Simulation summary

Within DFT-r2SCAN, Ni9Rh2Cu (P4/mmm) is found to have a site moments (Rh) of 0.89 μB. monoclinic CsTl2MoBr6 (P21/c, no. 14) was studied in r2SCAN+U+rVV10, where its site moments (Mo) equals 2.32 μB. Within r2SCAN+U, cubic Cs2CaPuI6 (Fm-3m, no. 225) is found to have a site moments (Pu) of 5.65 μB. Within DFT-r2SCAN, YGe (I41/amd) is found to have a site moments (Y) of 0.06 μB. Within DFT-r2SCAN, tetragonal HfCoPt2 (I4/mmm, no. 139) is found to have a site moments (Hf) of -0.12 μB, a site moments (Co) of 1.91 μB and a site moments (Pt) of 0.12 μB. cubic Rb2KGdCl6 (Fm-3m, no. 225) was studied in r2SCAN+rVV10, where its site moments (Gd) equals 6.94 μB. cubic VCrMnIr (F-43m, no. 216) was studied in DFT-r2SCAN, where its site moments (V) equals 1.32 μB, its site moments (Cr) equals -2.34 μB, its site moments (Mn) equals 3.68 μB and its site moments (Ir) equals 0.19 μB. tetragonal Ni3IrGa4 (I4/mmm, no. 139) was studied in DFT-r2SCAN, where its site moments (Ir) equals 0.10 μB. Within DFT-r2SCAN, orthorhombic CrCo5 (Amm2, no. 38) is found to have a site moments (Cr) of -2.10 μB. Within r2SCAN+U, rhombohedral CsCoRu2O8 (R-3, no. 148) is found to have a site moments (Co) of 2.49 μB and a site moments (Ru) of -0.55 μB. CrFeRh14 (P4/mmm) was studied in DFT-r2SCAN, where its site moments (Cr) equals 2.63 μB. orthorhombic Y3CoSi2 (Pnma, no. 62) was studied in DFT-r2SCAN, where its site moments (Co) equals -1.06 μB.